Computed values

(100) BeGeN2 surface (Pna2_1, #33), 7.7 Å thick film by DFT-PBEsol -> E_vac − E_VBM 5.50 eV
SnSSe, Bi at the S position (Bi_S) in a sheet, substitution level 1/12 by DFT-HSE06 (remark: doubtful) -> E_vac − E_VBM 6.20 eV
(100) KAuCl2 surface (C2/m, #12), 12.2 Å thick film by DFT (LDA) -> E_vac − E_VBM 6.54 eV
(010) scandium(III) telluride surface (Immm, #71), 17.3 Å thick film by vdW-DF-cx -> E_vac − E_VBM 4.85 eV
SrHfP2 (R3m), (11-20) surface, 11.5 Å film by SCAN+rVV10 -> E_vac − E_VBM 3.47 eV
(11-20) NaLiCuF6 surface (P312, #149), 7.5 Å thick film by r2SCAN+D3(BJ)-ATM -> E_vac − E_VBM 8.19 eV
SiO2, (10-11) film, about 14 Å thick by DFT-r2SCAN -> E_vac − E_VBM 7.08 eV
hexagonal boron nitride, two-dimensional crystal, number of layers: 3 by rMGGAC -> E_vac − E_VBM 6.19 eV